First-principles data

Compound & Space group & System & Method & Work function [eV] \\
\hline
SnAg$_5$Au$_6$(0 1 0) slab & C2/m & film 4.4 angstroms in thickness & DFT-r2SCAN & 4.52 \\